Simulation summary

DFT-LDA predicts that a rock-salt GaTe(110) slab (10.2 Å thick) (remark: doubtful: it includes the strain energy of another functional's geometry) has a surface energy of 0.59 J/m2.

r2SCAN+SOC predicts that Sc substituting for Zr (site 1 of 2) in ZrCuGa (P-6m2) (1 in 12) has a density of states within about 0.4 eV of the Fermi level of 0.416 states/eV per atom.

r2SCAN meta-GGA gives a Pt dopant on an Ir site in InIrCa2N (P4/mmm) (1/6 substitution) a substitution energy of 0.11 eV.

PET-OMat-S (machine-learned potential) predicts that neutral H in an interstitial position in SnTi2PbO6 (Amm2) (30-atom simulation cell, with respect to the elemental phases) has a formation energy of 0.86 eV.

HSE06 hybrid DFT gives an Ag4Zr(110) slab (I4/m) (9.2 Å thick) (remark: doubtful: it includes the strain energy of another functional's geometry) a surface energy of 1.21 J/m2.

HSE06 hybrid DFT gives PtLa3Si3 (P-1) a density of states within about 0.4 eV of the Fermi level of 0.505 states/eV per atom.

HSEsol+SOC gives a BiPtS(001) slab (P213) (6.3 Å thick) an electron affinity of 4.44 eV.

PBEsol+SOC predicts that U4ReOsAl6 (P-3m1) has a net magnetic moment of 0.56 μB/atom.

r2SCAN meta-GGA gives the (110) surface of Heusler MnRu2Ga (Fm-3m) (6.3 Å film) (remark: not the ground state) a surface energy of 2.32 J/m2.

HSE03 predicts that Al substituting for Ge (site 3 of 3) in SnGe3 (R-3m) (4.17% Al) has a density of states within about 0.4 eV of the Fermi level of 0.110 states/eV per atom.

MS1 predicts that GaCoMn2 (F-43m) (remark: doubtful: the run may have ended in a false, metastable or unconverged electronic or spin state) has a density of states within about 0.4 eV of the Fermi level of 0.450 states/eV per atom, a spin polarisation near the Fermi level of 14.69 % and a largest spin moment on one atom of 3.585 μB.

DFT (PBEsol) predicts that a (110) surface slab of Al4Co5Fe (thickness ≈ 8 Å, Ga substituted for the outermost Al) has a mean distance to the nearest neighbour of 2.398 Å, a height between the outermost atoms of 6.348 Å and a distance from a replaced site to the nearest atom of the rest of the film of 2.449 Å.

r2SCAN+SOC predicts that the (110) surface of Mg3ZrPt2 (Pmc21) (3.7 Å film) has a density of states within about 0.2 eV of the Fermi level of 0.506 states/eV per atom.

DFT-LDA predicts that a neutral Te vacancy defect in NiPd2Te6 (P-31m) (27-atom simulation cell, with respect to the elemental phases) (remark: doubtful: it includes the strain energy of another functional's geometry) has a formation energy of 1.77 eV.

r2SCAN+rVV10 gives an Au dopant on a Ni site in NiIrRa2O6 (Fm-3m) (1/4 substitution) (remark: doubtful: the cell's symmetry or starting geometry may have kept it from a lower structure) a substitution energy of 3.82 eV.

MGGAC gives HgCd4Se5 (R3m) a mean electron effective mass of 0.12 m_e.